Compound; Case; Functional; Remark; Result
gas-phase reaction CoCp2 + H2O → CoCp(OH) + CpH; -; CCSD(T)//PBE0-D3(BJ); "not checked against measurements; a ground state's spin is unsure; a large T1 diagnostic"; reaction enthalpy at 298 K 154.5 kJ/mol
the gas-phase dissociative electron attachment e⁻ + InHCl → InCl + H⁻; -; ωB97M-V//ωB97X-D3(BJ); not checked against measurements; thermochemical threshold energy at 0 K 0.05 eV
outward hopping of C atoms at the NiSi(111) surface with Ni/Si termination; axes b < a < c, 1.3 C atoms/nm², from its most stable site up to 2.15 Å deep to that on the surface; RPBE on rescaled rev-vdW-DF2 geometries; "not checked against measurements; a host atom moved far off its site; the saddle leads to a state with a displaced host atom"; overall barrier (without zero-point energy) 0.69 eV
zinc-blende GaP; substitutional vanadium impurity at the gallium site; r²SCAN; -; "unpaired electrons (charge 0) 2; unpaired electrons (charge -1) 3; local moment on the V atom (charge 0, in its PAW sphere) 1.84 μB; local moment on the V atom (charge -1, in its PAW sphere) 2.24 μB"
tetragonal (P42/nmc) phase of Hf0.5Zr0.5O2 doped with La on 12.5% of cation sites, with 3.12% of the O sites vacant for charge compensation; epitaxial constraint: polar phase (001), biaxial strain -2%, orientation of lowest energy for this phase, 1 SQS, Hf14Zr14La4O62; LDA; "not checked against measurements; the tetragonal cell is distorted, and is tetragonal only on average"; mean optical permittivity 5.29
amorphous Ga2O3; "Ga atom (bonded to 4 O; 3.96 Å from the defect) at an O vacancy holding one H (charge -1; as H on metal; the missing O was bonded to 4 Ga; nearest metals Ga at 1.2 Å, Ga at 1.5 Å, Ga at 3.2 Å, Ga at 3.4 Å and Ga at 3.4 Å)"; LAK on r²SCAN geometries; "such values missed their lab check; a learned potential made the glass; metals trap two of the electrons, and in HSE06 such forms are almost never as stable as charge +1"; quadrupole coupling C_Q of ⁷¹Ga 13.4 MHz
a-InGaZnO4 cooled at a rate of 270 × 10¹² K/s; "Ga atom (bonded to 4 O; 2.22 Å from the defect) at interstitial H (charge -1; as a hydroxyl; nearest metals Ga at 2.2 Å, Ga at 2.3 Å, Ga at 2.6 Å, Zn at 2.7 Å and Ga at 2.8 Å)"; HSE06 on r²SCAN geometries; "such values missed their lab check; a learned potential made the glass; metals trap two of the electrons, and in HSE06 such forms are almost never as stable as charge +1; includes a lasting rearrangement of the glass"; quadrupole coupling C_Q of ⁷¹Ga 10.5 MHz
reaction SiCl(OH)2(g) → SiCl(OH)(g) + OH(g); -; ωB97M-V//ωB97X-D3(BJ); not checked against measurements; bond dissociation energy at 0 K 3.25 eV
clean TiN(100) surface; "reaction [C6H5N]H* + WF6 → [C6H5N]WF5* + HF at a full inhibitor layer of aniline (bound by aniline → C6H6N* + ½ H2; 4.5 per nm²), less one molecule per cell,, 1.78 nm² slab cell, gas phase at 10 Pa"; transition-state theory on r²SCAN+rVV10; "not checked against measurements; from a constrained structure, not a true saddle; the adsorbed precursor is ionized, so this holds only at about one per cell; the top may be a constrained point on the way into the layer; with estimated vibrations"; "log10 of the net rate per site in s⁻¹, ignoring competing reactions (250 °C) 1.5; log10 of the net rate per site in s⁻¹, ignoring competing reactions (400 °C) 1.2; log10 of the net rate per site in s⁻¹, ignoring competing reactions (550 °C) 1.1"
P-4m2 Si3Ge doped with 1.5×10²¹ cm⁻³ Sb (4.17% of the Si sites); ordered alloy, periodic array of neutral dopants, site beside 2 Si and 2 Ge, at the undoped r2SCAN lattice, site symmetry mm2, no spin-orbit coupling; TASK on r²SCAN geometries; "the same calculation in HSE06 missed its lab check; another form is close in energy, and other methods may prefer it"; "optical effective mass (undoped host with as many electrons in rigid bands) 0.453 m_e; unscreened plasma energy (undoped host with as many electrons in rigid bands) 2.14 eV"
hydrogenated amorphous silicon carbonitride (SiCN:H) with 39% H (modelled as Si36N22C28H54); reaction Si-N + H2S → Si-SH + H-N of one molecule with one Si-N bond, at one 1.77 Å bond picked for a low transition state, with the attacked Si bonded to 2 N and 2 C, and the leaving N to 1 H and 2 Si at angles of 116° and 118° to the bond, with the molecule beside it, before it reacts; r²SCAN+rVV10; the glass is a bond-switching model; "Bader charge of the attacked Si 2.87 e; Bader charge of the leaving N -1.92 e; Bader charge of the molecule's S -0.01 e; Bader charge of the transferred H 0.04 e"
isolated neutral I–Os atom pair; head-on approach along the lowest potential curve found, at the stated c.m. energy; scalar-relativistic MP2; "not checked against measurements; lacks spin-orbit coupling, which matters here"; "distance of closest approach (at 1 eV) 1.992 Å; distance of closest approach (at 3 eV) 1.911 Å; distance of closest approach (at 10 eV) 1.750 Å; distance of closest approach (at 30 eV) 1.541 Å; distance of closest approach (at 100 eV) 1.273 Å"
a-Al2O3/a-SiO2 stack; "Al atom (bonded to 1 H at 1.62 Å, 3 O at 1.77 to 2.10 Å and 1 Si at 2.43 Å; bonded to the added H; 2.1 Å into the amorphous Al2O3 from the interface) at an O vacancy with added H (charge -1; 1.2 Å into the amorphous Al2O3 from the interface) in a stack"; HSE06 ΔSCF; "atoms' shifts narrowly missed their lab check; one small model of the interface; atoms move off their sites; the frozen core made Al's shifts 12% off in test molecules"; core-level Al 2p binding-energy shift (relative to the same atom without the defect) -1.04 eV
Zr-O bond breaking by acid hydrolysis (H3O⁺, aqueous) in the Zr(OH)2F-OZr(OH)3 cluster model of ZrO2; reactants plus 3 explicit H2O, etchant conc. 1 M, hydrolysis route; ωB97M-V/C-PCM//B3LYP-D4; "this method missed its lab check; the change with temperature is unreliable; the metal has fewer neighbors than in many solids, so may react far more easily than its film; the metal may hold too few waters; ωB97M-V's barriers on metals are below measured ones; forms with a further bridge, which can be much lower, were left out"; "log10 of the Eyring rate per bond in s⁻¹ (80 °C, 1 mol/L of etchant) 2.5; log10 of the Eyring rate per bond in s⁻¹ (160 °C, 1 mol/L of etchant) 4.2"
Sc substituting for Al at the asymmetric 35.4° grain boundary (1 -4 1)/(-11 -4 5) (Σ27) in L12 Al3Sc; 0.94 antisite defects per nm², lowest-energy structure found; PBEsol + Landauer transport; "the same calculation in r2SCAN missed its lab check on pure metals' clean boundaries; includes any change in the boundary's own structure"; specific resistance added to the clean boundary's 0.029 fΩ m²
aqueous cleavage of the Sn-O bond of Sn(CH3)(OH)2-OSn(OH)2CH3 (a cluster model of a tin-oxo resist) by two HF; reactants plus 3 explicit H2O, preformed etchant complex conc. 1 M, incoming group attaches to the metal first; r²SCAN-D4/SMD//B3LYP-D4; "this method missed its lab check; includes the metal's uptake of water; the metal may hold too few waters; forms with a further bridge, which can be much lower, were left out"; "Gibbs energy of the fourth intermediate relative to the separated reactants (with the bond whole and a new group other than water on the metal, 25 °C) -71.7 kJ/mol; Gibbs energy of the fifth transition state relative to the separated reactants (Sn-O breaks, 25 °C) -42.7 kJ/mol; Gibbs energy of the product complex relative to the separated reactants (25 °C) -55.7 kJ/mol"
HNEtMe adsorbed on hydroxylated α-Al2O3(0001), with 15.3 bridging OH per nm²; coverage 0.73 per nm², intact; r²SCAN+rVV10; -; "deformation energy of the surface 0.04 eV; deformation energy of the adsorbate 0.01 eV; interaction energy of the deformed adsorbate and surface -0.75 eV; nonlocal dispersion term of the adsorption energy -0.27 eV"
otherwise clean pseudomorphic Si0.5Ge0.5(001)-2×1 on Si (−2.0% in-plane strain); "reaction SiH3* → SiH2* + H* (decomposition of an adsorbed fragment; the group's H moves to a surface Si atom that is three or more bonds from its site, and its Si atom bonds to a surface Ge atom that is two bonds from its site) at the two atoms of one dimer (Si-SiH3 and Si-H), A = 2.36 nm² per surface cell"; r²SCAN+rVV10; "not checked against measurements; a state with two lone dangling bonds may have a lower, spin-polarized form; one random arrangement of the alloy; the reference surface relaxed to a lower form"; reaction energy -0.27 eV
bond scission in SiHBr2* yielding SiBr2* + H* on hexagonal MoSi2(10-11) terminated by Si atoms; -; optB88-vdW//rev-vdW-DF2; "not checked against measurements; the surface itself rearranges"; reaction energy (each species adsorbed separately) -0.70 eV
isolated neutral P–Ni atom pair; lowest-energy electronic solution found, vs. two non-interacting atoms; scalar-relativistic LDA; not checked against measurements; "interaction energy (0.5 Å apart) 806.0 eV; interaction energy (0.6 Å apart) 464.6 eV; interaction energy (0.7 Å apart) 266.2 eV; interaction energy (0.8 Å apart) 148.8 eV; interaction energy (0.9 Å apart) 84.84 eV; interaction energy (1 Å apart) 49.37 eV"
Ag at the Cu/TiN coincidence phase boundary with (111) planes facing each other and Ti-terminated TiN; area per solute 0.66 nm², supercell with 4:3 surface cells, rotation angle 30°, in-plane strains in TiN of -2.4% and -2.4%; RPBE; "the same calculation in r2SCAN missed its lab check; an idealized interface, with no sites tried inside the TiN; the conductor would break within itself first"; Rice-Wang change in the work of separation per solute atom (negative if embrittling) (solute on the Cu fracture surface) -0.41 eV
a-InGaZnO (In:Ga:Zn = 3:1:2); "O atom (bonded to 1 Ga and 3 Zn; 3.49 Å from the defect) at interstitial H (charge -1; as H on metal; nearest metals Zn at 1.7 Å, In at 2.0 Å, Ga at 2.9 Å, Zn at 2.9 Å and Zn at 3.2 Å)"; HSE06 on r²SCAN geometries; "such values missed their lab check; a learned potential made the glass; usually not the lowest form at this charge; the sign means little, as η is near 1"; quadrupole coupling C_Q of ¹⁷O -3.45 MHz
Mo(NH)(CO)(ads) on β-Mo2N(001) (Mo/N-term.); -; rev-vdW-DF2; this method missed its lab check; formation energy (against Mo(s), CH4(g), H2O(g), NH3(g) and H2(g)) 1.39 eV
gas-phase negative ion formation via e⁻ + RuBr(CO)4 → Ru(CO)4 + Br⁻; -; r²SCAN-D4//ωB97X-D3(BJ); not checked against measurements; thermochemical threshold energy at 0 K -0.86 eV
(0001)-oriented wurtzite-phase ZnO, surface-hydroxylated to 5.6 bridging OH groups/nm²; "surface O atom (bonded to 2 Zn, and to In of the adsorbate; 0.2 Å above the adsorbate-free surface's top heavy atom) beside the adsorbed product of the step O-InMe2* + H2O → O-InMe(OH)* + CH4 (earlier: InMe3 binds at O-H and loses Me as CH4), at a coverage of 0.92/nm²"; PBEsol ΔSCF on r²SCAN+rVV10 geometries; "its lab check passed, but had no case like this; the slab has an unscreened polarization field; the slab's own field lowers the top's lines by roughly 0.2 eV against the substrate's; the product may have lower forms"; "core-level O 1s binding energy (from the vacuum level of the adsorbate-free surface, calibrated to one measured line) 532.64 eV; core-level O 1s binding-energy shift (relative to the substrate's own line) -0.89 eV"
amorphous ternary oxide containing gallium and zinc in a mole ratio of 1 to 5; "Ga atom (bonded to 4 O; 2.95 Å from the defect) at an O vacancy holding two H (charge 0; as two H on metals; the missing O was bonded to 2 Ga and 1 Zn; nearest metals Ga at 1.7 Å, Zn at 1.9 Å, Ga at 2.9 Å, Zn at 3.4 Å and Zn at 3.6 Å)"; r²SCAN; "such values missed their lab check; a learned potential made the glass; includes a lasting rearrangement of the glass; the sign means little, as η is near 1"; "quadrupole coupling C_Q of ⁷¹Ga 14.9 MHz; field-gradient asymmetry η 1"
cubic Y2O3; substitutional chlorine impurity at the oxygen site (Cl_O), ground-state configuration in each charge state; DD-r²SCAN; "the supercell may bias an open shell's anisotropy; not checked against measurements"; "slope of the formation energy with tensile biaxial strain in the (001) plane (charge 0, minimum over orientations) -168 meV/%; slope of the formation energy with tensile biaxial strain in the (001) plane (charge 0, maximum over orientations) -95 meV/%; slope of the formation energy with tensile strain under uniaxial stress along [110] (charge 0, minimum over orientations) -124 meV/%; slope of the formation energy with tensile strain under uniaxial stress along [110] (charge 0, maximum over orientations) -11 meV/%"
MeSO3H adsorbed on bare W(110); coverage 0.88 per nm², reacted: split into CH3SO2 (on W) and OH (on W), 1 S-O bond opened; rev-vdW-DF2; "the same calculation in r2SCAN+rVV10 missed its lab check; other products may be lower"; reactive adsorption energy from the gas (negative if exothermic) -4.23 eV
180° domain wall on the (010) plane of Pca2_1 Hf0.375Zr0.625O2; tetragonal distortion of equal sign in both domains, polar layers at the same height, 1 random configuration, cell size 216 sites; LDA on r²SCAN+rVV10 geometries; not checked against measurements; "wall energy 387 mJ/m²; mean barrier for the wall to move one step, held flat (with oxygen staying in its cation tetrahedron) 22 mJ/m²"
amorphous SiO2 with 4.1 OH/nm²; "reaction O-H* + MoF6 → O-MoF5* + HF at a full inhibitor layer of butylphosphonic acid (bound by BuPO3H2 + OH* → PC4H10O3* + H2O; 3.4 per nm²), A = 1.45 nm² per cell"; HSE06-D3(BJ)//r²SCAN+rVV10; "not checked against measurements; one patch of a glass that a learned potential made; the slab has a lower form"; "transition-state energy (relative to the separated reactants) 2.17 eV; activation barrier (from the adsorbed state) 2.80 eV; reaction energy (from the separated reactants to the adsorbed products) 1.56 eV; reaction energy (from the separated reactants to the separated products) 1.38 eV"
amorphous ternary oxide containing indium and gallium in a mole ratio of 3 to 1; "In atom (neighbours O at 2.17, 2.20, 2.23, 2.27, 2.30 and 2.39 Å; H at 1.97 Å; nearest metal In at 3.28 Å; 1.97 Å from the defect) at an O vacancy holding two H (charge 0; as two H on metals; the missing O was bonded to 3 In; nearest metals In at 1.9 Å, In at 2.1 Å, In at 2.1 Å, In at 3.7 Å and In at 3.7 Å)"; HSE06 ΔSCF on r²SCAN geometries; "not checked against measurements; a learned potential made the glass"; core-level In 3d binding-energy shift (relative to its element's mean in the defect-free film) 0.16 eV
Si–C scission (cluster: Si(OSiH3)2(OH)-CH3, model for: low-k SiCOH, etchant: aq. F⁻); associative pathway, 3 additional explicit waters, etchant concentration 1 mol/L; ωB97M-V/C-PCM//B3LYP-D4; this method missed its lab check; "Gibbs energy of the reactant complex relative to the separated reactants (25 °C) 26.5 kJ/mol; Gibbs energy of the first transition state relative to the separated reactants (Si-F forms, 25 °C) 52.9 kJ/mol; Gibbs energy of the intermediate relative to the separated reactants (adduct, 25 °C) 40.2 kJ/mol; Gibbs energy of the second transition state relative to the separated reactants (Si-C breaks and H transfer, 25 °C) 164.2 kJ/mol; Gibbs energy of the product complex relative to the separated reactants (25 °C) -57.1 kJ/mol"